## H loss from adsorbed Si3H8 to give SiH3SiHSiH3* and H* on the Ni/Si termination of NiSi(111) after preadsorption of 6.9 Cl atoms nm⁻², periodic surface cell of 1.16 square nanometres
harmonic transition-state theory on optB88-vdW//rev-vdW-DF2 results
remark: the same calculation in rev-vdW-DF2 missed its lab check on clean surfaces' barriers; the layer rearranges into a higher form than its reference, and a lower one may exist; no saddle was found on the path
log10(k_rev/s⁻¹) at 300 °C, per site at unit coverages: 5.0

## reaction Ti(cyclo[CCHCHCHCH])(N(CH3)2)3* → Ti(N(CH3)2)3* + cyclo[CCHCHCHCH]* on Si/Ti-terminated C54-TiSi2(131) (axes a < b < c)
harmonic transition-state theory on rev-vdW-DF2 results
remark: this method missed its lab check on barriers; the barrier may be too low, as DFT didn't follow the whole path
log10(k_rev/s⁻¹) at 300 °C, per site at unit coverages: -8.5

## the reaction MoCp(CO)2* → Mo(CO)2* + (Cp)* on Mo(110) precovered with 11.4 O per nm², 1.75 nm² cell
harmonic transition-state theory on RPBE//rev-vdW-DF2 results
remark: the layer rearranges into a higher form than its reference, and a lower one may exist; the layer has a lower arrangement that the search missed; the barrier may be far too high, as the path may not begin at the reactant's lowest pose; the surface itself rearranges; the saddle is mainly another motion than the bond's breaking
log10(k_rev/s⁻¹) at 300 °C, per site at unit coverages: 6.0

## the reaction Rh(CH3)(PF3)2* → Rh(PF3)2* + CH3* on Rh(100)
harmonic transition-state theory on optB88-vdW//rev-vdW-DF2 results
remark: the same calculation in rev-vdW-DF2 missed its lab check on barriers; a ligand is bound by another atom than usual; the barrier may be far too high, as the path may not begin at the reactant's lowest pose
log10(k_rev/s⁻¹) at 300 °C, per site at unit coverages: 9.8